Relaxed structures from a DFT study of Ni on Hf's site in HfSiO4 (I41/amd)

They can include metastable forms, forms that only their symmetry keeps from distorting, and reference structures, such as a clean host or a free molecule. Many lattices were held, and may come from another functional. Learned potentials proposed many of the starting structures, and made any amorphous part.

A supercell with the defect (29 Hf, 1 Ni, 120 O and 30 Si atoms, charge -1, net moment 1 μB), relaxed in HSE06:
180
Lattice="9.8718 3.2906 8.9562 3.2906 -9.8718 -8.9562 -3.2906 9.8718 -8.9562" pbc="T T T"
O 0.001 0.336 -16.554
Si 0.011 1.645 -15.655
O 1.229 -1.702 -15.229
O 1.222 1.646 -14.539
Hf 3.279 1.641 -14.177
O 3.294 -0.445 -13.757
O -0.001 3.74 -13.089
Si 3.293 -1.664 -12.682
Hf 0.004 1.646 -12.694
O 2.076 -4.996 -12.297
O 2.08 1.636 -12.254
O 4.506 1.628 -12.272
O 2.081 -1.68 -11.599
O 4.504 -1.673 -11.596
Si 3.28 -5.052 -11.2
Si 3.299 1.621 -11.183
Hf 0.008 4.944 -11.197
O -0.002 0.425 -10.783
O 6.584 0.431 -10.782
O 0 2.865 -10.784
O 6.572 2.852 -10.793
O 3.238 -6.296 -10.132
O 3.291 -3.833 -10.12
O 3.298 0.401 -10.106
O 3.308 2.84 -10.104
Hf 3.291 -1.706 -9.702
Si -0.001 1.645 -9.714
Si 6.584 1.647 -9.701
Hf 3.323 4.927 -9.692
O 1.213 -1.667 -9.298
O 5.369 -1.657 -9.291
O 1.233 4.942 -9.295
O 5.442 4.933 -9.282
O -1.204 4.957 -9.299
O 5.365 -4.952 -8.617
O 1.216 1.642 -8.635
O 5.37 1.643 -8.617
O 7.79 1.65 -8.614
O -1.213 8.248 -8.613
Hf 3.286 -5.025 -8.189
Si 6.582 -1.644 -8.207
Hf 3.299 1.623 -8.208
Si 0.014 4.949 -8.221
Si 6.706 4.934 -8.236
O 3.294 -2.881 -7.817
O 3.29 -0.455 -7.801
O 3.309 3.718 -7.804
O 3.315 6.143 -7.805
O 3.289 -6.917 -7.599
O 0.006 3.729 -7.151
O 6.587 -2.858 -7.127
O 6.571 -0.431 -7.125
O 6.654 3.725 -7.139
O 6.653 6.143 -7.137
O 0.013 6.156 -7.134
Hf 0.005 1.645 -6.756
Hf 6.571 -4.944 -6.717
Si 3.291 -1.675 -6.725
Hf 6.59 1.65 -6.713
Si 3.312 4.931 -6.72
Hf -0.007 8.236 -6.714
O 2.063 -4.876 -6.275
O 4.519 -4.881 -6.272
O 2.083 1.641 -6.328
O 4.503 1.644 -6.296
O 8.644 1.587 -6.275
O 2.08 8.223 -6.307
O 4.508 8.221 -6.305
O 2.074 -1.669 -5.644
O 4.5 -1.654 -5.635
O 8.658 -1.621 -5.645
O 2.09 4.942 -5.646
O 4.524 4.928 -5.64
O 8.671 4.934 -5.58
Si 3.29 -4.917 -5.215
Hf 6.58 -1.644 -5.224
Si 3.28 1.644 -5.22
Si 9.872 1.628 -5.217
Hf 0.006 4.939 -5.24
Hf 6.612 4.939 -5.224
Si 3.293 8.224 -5.225
O 0.03 0.431 -4.872
O 0.033 2.86 -4.872
O 6.593 -6.149 -4.805
O 6.601 -3.719 -4.802
O 6.554 0.431 -4.801
O 6.567 2.861 -4.81
O 0.018 6.996 -4.806
O 6.579 7.023 -4.807
O 9.823 -3.714 -4.166
O 3.289 -3.711 -4.12
O 3.252 0.433 -4.138
O 9.87 0.423 -4.122
O 9.874 2.843 -4.134
O 3.254 2.857 -4.14
O 3.294 7.011 -4.142
O 3.291 9.438 -4.142
Si -0.027 1.645 -3.812
Si 6.587 -4.936 -3.726
Hf 9.87 -1.652 -3.737
Hf 3.284 -1.636 -3.726
Si 6.556 1.649 -3.725
Hf 3.293 4.928 -3.731
Si 6.58 8.242 -3.729
O 1.204 -1.581 -3.322
O 5.365 -1.649 -3.318
O 7.791 -1.64 -3.322
O 1.21 4.873 -3.324
O 7.793 4.947 -3.304
O 5.366 4.95 -3.318
O 7.778 1.649 -2.65
O 5.376 -4.938 -2.644
O 7.792 -4.942 -2.63
O 1.132 1.645 -2.648
O 5.346 1.655 -2.636
O 5.369 8.252 -2.643
O 7.791 8.257 -2.644
Hf 9.867 -4.939 -2.244
Si 6.58 -1.646 -2.238
Hf 3.254 1.648 -2.177
Hf 9.864 1.637 -2.243
Si 6.575 4.961 -2.231
Hf 3.291 8.227 -2.236
O 3.283 -2.854 -1.819
O 9.865 -2.86 -1.838
O 3.306 -0.437 -1.831
O 9.874 -0.44 -1.825
O 3.303 3.735 -1.836
O 3.28 6.154 -1.826
O 6.589 -2.863 -1.157
O 6.579 -0.433 -1.156
Ni -0.134 1.646 -1.193
O 6.575 3.745 -1.151
O 6.576 6.182 -1.155
O 6.58 10.414 -1.164
Si 9.873 -1.656 -0.746
Si 3.288 -1.639 -0.739
Hf 6.568 1.655 -0.747
Si 3.282 4.938 -0.745
Hf 6.585 8.287 -0.747
O 11.175 -4.936 -0.413
O 2.1 1.647 -0.381
O 4.518 1.647 -0.308
O 8.655 1.638 -0.345
O 4.505 8.241 -0.334
O 8.658 -1.654 0.335
O 11.08 -1.656 0.341
O 4.507 -1.646 0.338
O 4.5 4.946 0.331
O 8.658 4.942 0.327
Hf 6.583 -1.643 0.746
Si 3.253 1.646 0.737
Si 9.868 1.632 0.735
Hf 6.573 4.956 0.741
Hf 6.578 11.606 0.767
O 6.584 7.036 1.15
O 6.585 9.463 1.136
O 6.588 0.433 1.156
O 6.586 2.868 1.156
O 3.279 0.436 1.839
O 9.861 0.426 1.823
O 3.278 2.855 1.837
O 9.872 2.853 1.804
Hf 9.883 -1.653 2.237
Si 6.577 1.65 2.234
Si 6.582 8.256 2.226
O 5.364 4.941 2.626
O 7.795 4.944 2.651
O 5.366 1.638 3.316
O 7.793 1.648 3.314
O 7.797 8.24 3.308
Hf 9.871 1.642 3.719
Si 6.566 4.938 3.72
O 9.858 -0.418 4.15
O 6.533 3.716 4.789
Hf 6.576 1.65 5.217
O 8.653 1.703 5.619
O 8.565 4.936 6.118
Si 9.857 1.762 6.715
O 9.817 3.006 7.783
